First-principles data

With PBEsol, we obtain for a 6-atom Pd cluster on Ta(110) (lowest form found, unreacted with the surface) (remark: the same calculation in r2SCAN+rVV10 missed its lab check) a binding energy per atom against isolated adatoms (positive if bound) of 0.03 eV, an energy to detach one atom as an isolated adatom of -0.21 eV, an energy per atom relative to the bulk metal of -0.96 eV, a binding energy per atom against free atoms (positive if bound) of 5.40 eV, an energy to split into adsorbed clusters of 4 and 2 atoms of -0.13 eV and an energy to split into adsorbed clusters of 3 and 3 atoms of -0.11 eV.

With r2SCAN+rVV10, we obtain for Co_3 cluster on the clean Ta-terminated θ-TaN(0001) surface (lowest form found, unreacted with the surface) (remark: this method missed its lab check; the program warned about an electronic state; the slab's magnetism may be an artefact; its magnetic state differs between methods) a binding energy per atom against isolated adatoms (positive if bound) of -0.03 eV, an energy to detach one atom as an isolated adatom of 0.01 eV and a binding energy per atom against free atoms (positive if bound) of 4.76 eV.

With PBEsol, we obtain for a supported Cu_5 cluster on Ru(0001) with a quarter-monolayer (2×2) adlayer of hcp-site O (lowest form found, unreacted with the surface) (remark: the same calculation in r2SCAN+rVV10 missed its lab check; rests on an intact structure that is metastable against reacting with the surface) a binding energy per atom against isolated adatoms (positive if bound) of 0.36 eV, an energy to detach one atom as an isolated adatom of 0.44 eV, an energy per atom relative to the bulk metal of 0.56 eV, a binding energy per atom against free atoms (positive if bound) of 3.51 eV and an energy to split into adsorbed clusters of 3 and 2 atoms of 0.63 eV.

With rev-vdW-DF2, we obtain for a cluster of 5 Mo atoms on a MoS2 monolayer (lowest form found, unreacted with the surface) (remark: the same calculation in r2SCAN+rVV10 missed its lab check; rests on an intact structure that is metastable against reacting with the surface) a binding energy per atom against isolated adatoms (positive if bound) of 2.41 eV, an energy to detach one atom as an isolated adatom of 3.18 eV, an energy per atom relative to the bulk metal of 2.65 eV, a binding energy per atom against free atoms (positive if bound) of 4.11 eV and an energy to split into adsorbed clusters of 3 and 2 atoms of 4.14 eV.

With r2SCAN+rVV10, we obtain for Sb4 cluster adsorbed on clean AlN(10-10) (lowest form found, unreacted with the surface) (remark: this method missed its lab check) a binding energy per atom against isolated adatoms (positive if bound) of 0.88 eV, an energy to detach one atom as an isolated adatom of 1.40 eV, a binding energy per atom against free atoms (positive if bound) of 3.18 eV and an energy to split into adsorbed clusters of 2 and 2 atoms of 0.65 eV.

Calculations on the W_3 cluster on α-cristobalite SiO2(101) (4.9 NH2/nm²) (lowest form found, unreacted with the surface) with r2SCAN+rVV10 (remark: this method missed its lab check; may include a change of the surface itself; rests on an intact structure that is metastable against reacting with the surface; the surface is metastable, as it has a lower form) yield a binding energy per atom against isolated adatoms (positive if bound) of 2.64 eV and an energy to detach one atom as an isolated adatom of 4.09 eV.

Calculations on Mn2 cluster adsorbed on clean TiN(100) (lowest form found, unreacted with the surface) with RPBE (remark: the same calculation in r2SCAN+rVV10 missed its lab check) yield a binding energy per atom against isolated adatoms (positive if bound) of 0.47 eV, an energy to detach one atom as an isolated adatom of 0.94 eV and a binding energy per atom against free atoms (positive if bound) of 1.49 eV.

With rev-vdW-DF2, we obtain for a 4-atom W cluster on monolayer WSe2 (lowest form found, unreacted with the surface) (remark: the same calculation in r2SCAN+rVV10 missed its lab check; rests on an intact structure that is metastable against reacting with the surface) a binding energy per atom against isolated adatoms (positive if bound) of 3.55 eV, an energy to detach one atom as an isolated adatom of 5.32 eV and an energy to split into adsorbed clusters of 2 and 2 atoms of 5.88 eV.